PBEsol gives a cadmium-on-indium substitution in Ag₂InSe₂S (space group Cc) (1 in 6) a density of electronic states g(E) within roughly 0.4 eV on either side of the Fermi level of 0.528 states/eV per atom.
HSE06 predicts that Co₃Ni₂O₈ (space group C2/m) (remark: doubtful: it includes the strain energy of another functional's geometry) has an E_f of -1.07 eV atom⁻¹.
r2SCAN gives a nitrogen-on-oxygen substitution in BaZnOS (space group P3m1) (1 in 9) a total spin moment per cell of 1 μ_B and a largest single-site spin moment (m_max) of 0.585 μ_B.
r2SCAN predicts that LaCr2SiGeC (space group P4mm) has a density of electronic states g(E) within roughly 0.4 eV on either side of the Fermi level of 0.518 states/eV per atom, a spin polarization ratio near the Fermi energy of -4.34 % and a largest single-site spin moment (m_max) of 1.660 μ_B.
r2SCAN predicts that CdIn₇P₄As₃Sb (space group P1) (middle pair) (remark: doubtful: the cells may differ in a second way, such as a distortion that only some of them made, so their differences needn't come from the stated change) has a pair interaction energy (negative = attractive) of 0.096 eV.
rev-vdW-DF2 predicts that W₂O₃IBr₃ (space group Cm) has an energy relative to the composition-weighted average of W₂O₃I₄ and W₂O₃Br₄ in their C2/m forms of -10.10 meV/atom.
LDA predicts that a gallium-on-tin substitution in BeAg₂SnS₄ (space group I4̄2m) (1 in 4) has a calculated largest E_g near the Fermi energy of 0.320 eV and a calculated energy separation between the highest filled and lowest empty states of 0.000 eV.
DD-RSH-CAM gives the neutral hydrogen interstitial in RbPbSbCl₆ (space group P312) (27-atom cell) a calculated energy separation between the highest filled and lowest empty states of 3.300 eV, a total spin moment per cell of 1 μ_B and a largest single-site spin moment (m_max) of 0.550 μ_B.